DFT results

According to DFT (LDA), the CaMgSb(100) surface (#139) (6.6-Å-thick slab) has a theoretical bandgap energy of 0.00 eV.
At the DFT-HSE06 level, a thin (100)-oriented layer of Pb2SnS3 (approx. thickness: 8 Å, orientation: {110} (parent cubic basis), substitution: Cd for outermost Pb) shows a theoretical bandgap energy of 1.50 eV.